DFT results

| Compound | Symmetry | Case | Functional | Remark | Result |
|---|---|---|---|---|---|
| AsLiMnO5 | P-1 | - | r2SCAN+U | - | rms displacement at 298 K (As, a) 0.060 Å; rms displacement at 298 K (As, b) 0.059 Å; rms displacement at 298 K (As, c) 0.062 Å; rms displacement at 298 K (O, a) 0.077 Å; rms displacement at 298 K (O, b) 0.082 Å; rms displacement at 298 K (O, c) 0.082 Å |
| La5Gd3O12 | P1 | - | r2SCAN and HSE06 | - | strongest infrared line 230 cm-1; strongest infrared line's intensity 2370 km/mol; total infrared intensity 17720 km/mol; highest polar longitudinal frequency 571 cm-1 |
| AsO5Ta | P4/n | - | r²SCAN | - | strongest infrared line 826 cm-1; strongest infrared line's intensity 3700 km/mol; total infrared intensity 8851 km/mol; highest polar longitudinal frequency 1023 cm-1 |
| B19 IrMo | Pmma | at a temperature of 300 K | r²SCAN | metallic, and in good metals electrons carry most of the heat; the lattice part leaves out scattering by electrons, so may be too high | electronic thermal conductivity by Wiedemann Franz at 300 K 64 W/(m K); lattice thermal conductivity (a) 18 W/(m K); lattice thermal conductivity (b) 30 W/(m K); lattice thermal conductivity (c) 14 W/(m K) |